DFT results

At the DFT (PBEsol) level, neutral antisite niobium on the indium sublattice in Nb2Ru3In in No. 123 (supercell of 24 atoms) shows an average DOS within approximately ±0.4 eV of the Fermi level of 1.019 states/eV per atom.